formula; symmetry; case; method; remark; result
m-HfO₂; -; Sn_{Hf}–N_{O} complex, ground-state configuration in each charge state; r²SCAN; "the supercell may bias an open shell's anisotropy; not checked against measurements"; "slope of the formation energy with tensile biaxial strain in the (001) plane (charge +2, Fermi level at the valence band top) -17 meV/%; slope of the formation energy with tensile strain under uniaxial stress along [100] (charge +2, Fermi level at the valence band top) 24 meV/%"
α-quartz SiO₂; P3₂21; Oᵢ–Hf_{Si} complex, ground-state configuration in each charge state; r²SCAN; "the supercell may bias an open shell's anisotropy; not checked against measurements"; "slope of the formation energy with tensile biaxial strain in the (001) plane (charge -1, Fermi level at the valence band top) -130 meV/%; slope of the formation energy with tensile strain under uniaxial stress along [100] (charge -1, Fermi level at the valence band top, minimum over orientations) -97 meV/%; slope of the formation energy with tensile strain under uniaxial stress along [100] (charge -1, Fermi level at the valence band top, maximum over orientations) -4 meV/%"
β-Ga₂O₃; C2/m; Zn_{Ga}–Fe_{Ga} complex, ground-state configuration in each charge state; HSE; "the spin is unsure; the supercell may bias an open shell's anisotropy; not checked against measurements"; "slope of the formation energy with tensile biaxial strain in the (001) plane (charge +1, Fermi level at the valence band top) 35 meV/%; slope of the formation energy with tensile strain under uniaxial stress along [100] (charge +1, Fermi level at the valence band top) 23 meV/%"
alpha-quartz GeO₂; P3₁21; point defect Mg_{Ge}, ground-state configuration in each charge state; r²SCAN; "the supercell may bias an open shell's anisotropy; not checked against measurements"; "slope of the formation energy with tensile biaxial strain in the (001) plane (charge -1, Fermi level at the valence band top) -56 meV/%; slope of the formation energy with tensile strain under uniaxial stress along [100] (charge -1, Fermi level at the valence band top, minimum over orientations) -30 meV/%; slope of the formation energy with tensile strain under uniaxial stress along [100] (charge -1, Fermi level at the valence band top, maximum over orientations) 4 meV/%"
tetragonal rutile SnO₂; -; point defect Pd_{Sn}, ground-state configuration in each charge state; DD-r2SCAN; "the supercell may bias an open shell's anisotropy; not checked against measurements"; "slope of the formation energy with tensile biaxial strain in the (001) plane (charge +1, Fermi level at the valence band top) 103 meV/%; slope of the formation energy with tensile strain under uniaxial stress along [100] (charge +1, Fermi level at the valence band top) 20 meV/%"
cubic Mg1 O1; Fm3̄m; Sc_{Mg}–F_{O} complex, ground-state configuration in each charge state; HSE; "the spin is unsure; the supercell may bias an open shell's anisotropy; not checked against measurements"; "slope of the formation energy with tensile biaxial strain in the (001) plane (charge 0, minimum over orientations) -231 meV/%; slope of the formation energy with tensile biaxial strain in the (001) plane (charge 0, maximum over orientations) -167 meV/%; slope of the formation energy with tensile strain under uniaxial stress along [110] (charge 0, minimum over orientations) -141 meV/%; slope of the formation energy with tensile strain under uniaxial stress along [110] (charge 0, maximum over orientations) -50 meV/%"
hexagonal La₂O₃; P3̄m1; Zr_{La}–Hf_{La} complex, ground-state configuration in each charge state; r²SCAN; "the supercell may bias an open shell's anisotropy; not checked against measurements"; "slope of the formation energy with tensile biaxial strain in the (001) plane (charge -1, Fermi level at the valence band top) 154 meV/%; slope of the formation energy with tensile strain under uniaxial stress along [100] (charge -1, Fermi level at the valence band top, minimum over orientations) -59 meV/%; slope of the formation energy with tensile strain under uniaxial stress along [100] (charge -1, Fermi level at the valence band top, maximum over orientations) 74 meV/%"